{"formula": "SrLaO4", "sg": "Cm, monoclinic", "case": "(010)-oriented surface, 4.1 Å thick", "xc": "PBEsol", "computed band gap [eV]": 0.0}
{"formula": "Ti3PN", "sg": "Cmcm, orthorhombic", "case": "(110)-oriented surface, 9.1 Å thick", "xc": "PBEsol", "work function [eV]": 3.7}